hybrid DFT (HSE06) run on YNb2O6 in C2/m finished: computed electronic band gap = 0.0 eV